Computed values

[HSE06] CoRhAs2P2 in Pc (remark: doubtful: two programs disagree under PBEsol): k at 589 nm = 1.063
[PBEsol] M-gadolinium niobate, tellurium-on-niobium substitution, 1 in 4: a-axis length = 7.049 Å, cell parameter along the b axis = 11.04 Å, lattice parameter c = 5.112 Å, average nearest-neighbor distance at the 4-coordinate dopant site = 1.968 Å, relative change in volume per atom = 1.358 %
[r2SCAN+SOC] Nb₅W₃ in No. 123, (110) facet, 6.8 Å film: density of states within about 0.2 eV of the Fermi energy = 1.002 states/eV per atom
[HSE12s] Hf₂TaNbO₈ in No. 35, (100) facet, 10.2 Å film (remark: doubtful: a label or description may not fit the structure that was computed): work function = 4.00 eV
[HSE06] Si7CGe6 in R3, Al substituting for Si (site 2 of 3), 1 in 14: calculated largest gap near EF = 0.909 eV, calculated HOMO-LUMO gap = 0.000 eV
[PBEsol] SrVP2O8 in C2/m: largest single-site spin moment (m_max) = 0.829 Bohr magnetons
[r2SCAN+rVV10] hafnium disulfide in No. 166, 2D form, 2 layers: VBM depth below vacuum = 6.69 eV
[PBEsol] palladium sulfide in No. 194, (112̄0) facet, 7.2 Å film: density of states within about 0.2 eV of the Fermi energy = 0.562 states/eV per atom
[TASK] CdZn₄Te₅ in No. 8: calculated largest gap near EF = 2.366 eV, calculated HOMO-LUMO gap = 2.366 eV
[HSE06] Sc₃Pd₂In₄ in No. 143: density of states within about 0.4 eV of the Fermi energy = 0.287 states/eV per atom
[PBEsol+DMFT] IrCo in No. 164: largest screened d-shell local moment in the paramagnetic phase = 0.780 Bohr magnetons, highest instantaneous on-site magnetic moment of the d electrons = 1.637 Bohr magnetons, quasiparticle mass enhancement factor m*/mb = 1.985
[vdW-DF3-opt1] BiF₂Cl in No. 63, (001) facet, 7.2 Å film: VBM depth below vacuum = 8.26 eV